DFT results

LAK on r2SCAN geometries run on low-density a-InGaZnO4 (ρ = 5.53 g/cm³), O atom (bonded to 4 In; 3.77 Å from the defect) at an O vacancy (charge +2; the missing O was bonded to 1 In, 2 Ga and 1 Zn; nearest metals Ga at 2.1 Å, Ga at 2.2 Å, In at 2.5 Å, Zn at 2.8 Å and Ga at 3.7 Å) (remark: such values missed their lab check; a learned potential made the glass) finished: NQCC C_Q for ¹⁷O = -0.94 MHz